At the r2SCAN meta-GGA level, ZnC4H2O4·2H2O in P21/c, no. 14 shows a clamped-ion permittivity ε_∞ computed with the r2SCAN functional of 2.84.
According to r2SCAN+rVV10, hexagonal WC (11-20) with a hexagonal TiSe (10-10) overlayer has a W_sep of 2.90 J m⁻², a minimum interfacial distance of 1.98 angstrom and a work function difference (TiSe minus WC) of -0.822 eV.
According to r2SCAN+rVV10, In (101)/Ti-terminated 211 MAX-type Ti2SnC (0001) has a W_sep of 3.13 J m⁻², a work of adhesion (capped at twice the metal surface energy) of 1.03 J m⁻², a Young–Dupré contact angle of 0 degrees and an interfacial separation of 2.36 angstrom.
According to r2SCAN+rVV10, Pb (111)/TiO2-terminated cubic perovskite-type SrTiO3 (001) has an interfacial separation of 2.76 angstrom.
At the r2SCAN+rVV10 level, cubic InAs (110) with an orthorhombic MgB4 (101) overlayer, coincidence cell 2 shows a W_sep of 1.52 J m⁻², a minimum interfacial distance of 2.07 angstrom and an interface dipole Δ of -1.51 eV.
According to r2SCAN meta-GGA, Sc5ZrN4 in C2/m, no. 12 has a density of 4.37 g/cm³, an energy relative to competing phases of 58 meV atom⁻¹, a cohesive energy (E_coh) of 6.20 eV per atom and a density of states at the Fermi level of 0.31 per eV per atom.
At the r2SCAN+rVV10 with HSE06 band edges level, a monoclinic Pt5Se4 (001) contact on tetragonal ZnSnP2 (110) (remark: this method failed a lab check: a barrier's change between two metals on one substrate) shows an n-type barrier height of 1.09 eV and a p-type barrier height of 0.625 eV.
At the r2SCAN+rVV10 level, tetragonal GeO2 (110) with a cubic SiC2N4 (100) overlayer shows a W_sep of 1.35 J m⁻², a minimum interfacial distance of 1.67 angstrom and an interface dipole Δ of 0.574 eV.
According to r2SCAN+rVV10 with HSE06 band edges, a tetragonal TiH2 (101) contact on monoclinic BiVO4 (11-1) (remark: this method failed a lab check: a barrier's change between two metals on one substrate) has an n-type barrier height of 0.350 eV and a p-type barrier height of 2.79 eV.
At the r2SCAN+rVV10 with HSE06 band edges level, TiO2 (100) (P42/mnm) covered by monoclinic HgCdO2 (11-1) shows a valence band offset of HgCdO2 with respect to TiO2 of 0.565 eV and a conduction band offset of HgCdO2 with respect to TiO2 of -0.959 eV.
At the r2SCAN+rVV10 level, V3Mo3Ge2 in R32, no. 155 shows a net magnetization of 0.00 μ_B/atom.
At the r2SCAN with HSE06 band edges level, Y3Si5 on AlP(001) (remark: this method failed a lab check: a barrier's change between two contacts on one III–V crystal; this method failed a lab check: a barrier's change between two nitrides or other such compounds on Si or Ge) shows an n-type barrier height of 0.448 eV and a p-type barrier height of 1.81 eV.